clean Si(001)-2×1, band of the Si-Si stretch of SiH2 bonded to two Si (mixed with the motion of the slab's own bonds; the higher in wavenumber of 2 such; one mode per cell) at the reacting site after the step SiH2(g) → SiH2* (at the two atoms of one dimer (bare Si and bare Si)), 2.4 nm² cell by DFT-PBEsol (remark: not checked against measurements; the product may have lower forms) → infrared intensity (per cell, field normal to the surface) 0.1 km/mol
clean β-Si3N4(0001) surface, band of the N-C stretch of CH3 bonded to N (mixed with the rock of CH3 bonded to C; the higher in wavenumber of 2 such; one mode per cell) at the reacting site after the step Hf(NEtMe)4 → Hf(NEtMe)3* + NEtMe*, in-plane cell area of 1.5 nm² by DFT-PBEsol (remark: not checked against measurements; the product may have lower forms) → infrared intensity (per cell, field normal to the surface) 15 km/mol
amorphous SiO2 slab bearing 4.1 OH per square nanometer of surface, band of the antisymmetric Si-O stretch of O bonded to two Si (one mode per cell) at the reacting site before the step O-SiHCl2* + H2O → O-SiHCl(OH)* + HCl (earlier: SiHCl3 binds at O-H and loses Cl as HCl), in-plane cell area of 1.5 nm² by rev-vdW-DF2 (remark: not checked against measurements; one small patch, and a learned potential made the glass) → infrared intensity (per cell, field normal to the surface) 210 km/mol
clean Ru(0001) surface, band of the B-F stretch of F bonded to B and Ru (one mode per cell) at the reacting site before the step F* + BF2* → BF3 (earlier: BF3 dissociates at its bond to F), in-plane cell area of 1.0 nm² by r2SCAN+rVV10 (remark: not checked against measurements) → infrared intensity (per cell, field normal to the surface) 41 km/mol
4H-SiC(0001), with one H on each top Si atom, band of the Si-H stretch of SiH bonded to three C (the lower in wavenumber of 2 such; 2 modes per cell) at the reacting site after the step Si-H* + HfCl4 → Si-HfCl3* + HCl, 1.0 nm² cell by rev-vdW-DF2 (remark: not checked against measurements; the product may have lower forms) → infrared intensity (per cell, field normal to the surface) 110 km/mol
hydroxyl-terminated monoclinic ZrO2(-111) with 2.3 terminal and 2.3 bridged OH per nm² plus 2.3 coadsorbed H2O per nm², band of the bend of OH bonded to Zr (3 modes per cell), in-plane cell area of 1.3 nm² by rev-vdW-DF2 (remark: not checked against measurements) → infrared intensity (per cell, field normal to the surface) 40 km/mol
Ge(100)-(2×1):H with one H bonded to each Ge of every dimer, band of the Ge-H stretch of GeH bonded to three Ge (8 modes per cell), in-plane cell area of 1.3 nm² by DFT-PBEsol (remark: not checked against measurements) → infrared intensity (per cell, field normal to the surface) 180 km/mol
hydroxylated bixbyite-phase In2O3(111) with 3.4 × 10¹⁴ bridging OH per cm², band of the Mo-Cl stretch of Cl bonded to Mo (mixed with the skeletal bend at Mo bonded to Cl and three O; one mode per cell) at the reacting site after the step O-H* + MoO2Cl2 → O-MoO2Cl* + HCl, in-plane cell area of 1.8 nm² by rev-vdW-DF2 (remark: not checked against measurements; the product may have lower forms) → infrared intensity (per cell, field normal to the surface) 59 km/mol
hydroxylated α-Al2O3(0001) (15.3 bridging OH/nm²), band of the Al-O stretch of OH bonded to two Al (mixed with the motion of the slab's own bonds; 3 modes per cell) at the reacting site after the step O-H* + HfI4 → O-HfI3* + HI, in-plane cell area of 1.4 nm² by DFT-PBEsol (remark: not checked against measurements; the product may have lower forms; less sure, as it couples to atoms that were held; rough, from few k-points) → infrared intensity (per cell, summed over both in-plane directions) 410 km/mol
hydroxylated monoclinic HfO2(-111), with 2.3 terminal OH and 2.3 bridging OH per nm², band of the bend of OH bonded to Hf (one mode per cell) at the reacting site before the step O-H* + SiMe3(NMe2) → O-SiMe3* + HNMe2, 1.3 nm² cell by DFT-PBEsol (remark: not checked against measurements; rough, from few k-points) → infrared intensity (per cell, summed over both in-plane directions) 85 km/mol
bare AlN(10-10), band of the Mo-Cl stretch of Cl bonded to Mo (mixed with the motion of the slab's own bonds; one mode per cell) at the reacting site after the step MoO2Cl2 → MoO2Cl* + Cl*, 0.9 nm² cell by DFT-PBEsol (remark: not checked against measurements; the product may have lower forms; less sure, as it couples to atoms that were held) → infrared intensity (per cell, field normal to the surface) 13 km/mol
bare Cu(111), band of the N-C stretch of C bonded to two C and N (mixed with the skeletal bend at C bonded to two C and N; C-C stretch of CH bonded to two C; one mode per cell) at the reacting site after the step aniline → NHPh* + H* (aniline dissociates at a bond to H), 0.9 nm² cell by rev-vdW-DF2 (remark: not checked against measurements; the product may have lower forms) → infrared intensity (per cell, field normal to the surface) 1.5 km/mol
hydroxylated (0001) surface of hexagonal La2O3 with 10.0 OH groups per square nanometer, band of the bend of OH bonded to three La (the 2nd highest in wavenumber of 6 such; one mode per cell), in-plane cell area of 1.2 nm² by DFT-PBEsol (remark: not checked against measurements; one of several forms of this termination) → infrared intensity (per cell, field normal to the surface) 1.5 km/mol
hydroxylated rutile SnO2(110), with 4.7 terminal OH and 4.7 bridging OH per nm², band of the torsion of OH bonded to Sn (3 modes per cell), in-plane cell area of 1.3 nm² by r2SCAN+rVV10 (remark: not checked against measurements) → infrared intensity (per cell, field normal to the surface) 24 km/mol